Simulation summary

| Compound | Symmetry | Theory | Lowest zone-centre optic mode frequency (negative when imaginary) [1/cm] |
|---|---|---|---|
| Sr<sub>2</sub>GaBiO<sub>6</sub> | C2/m | MACE-MPA-0 (machine-learned potential) | 77.80 |